compound  symmetry  system  theory  remark  result  experiment
Ca3HgCu2O6  P2/m  -  r²SCAN  -  volume 12.7 Å³/atom  -
HfZr2N3  P-3m1  -  PET-OMat-S (machine-learned potential)  without LO-TO splitting  highest zone-center phonon 625 cm-1  -
Yb (ytterbium)  Fm-3m  -  r2SCAN+D3(BJ)  4f levels left out  calculated band gap 0.00 eV  Yb (phase not stated): band gap = 0 eV (a metal, no gap)
BaH2  P-62m  -  WC  -  calculated smallest direct gap 3.204 eV  -
CGeSi14  P-42m  -  PET-OMAD-S (machine-learned potential)  -  formation energy 0.06 eV/atom  -
GeSe (germanium(II) selenide)  -  nanosheet  GGA-PBEsol  -  lowest optical phonon at the zone centre (negative if imaginary) 75.27 cm⁻¹  -
SnGeSi4  P3m1  -  MACE-MPA-0 (machine-learned potential)  -  bulk modulus 75 GPa  -
ordered AlSe0.75S0.25  P3m1  using the Ga4Se3S cell parameters  DFT-LDA  -  electron effective mass 0.50 m_e  -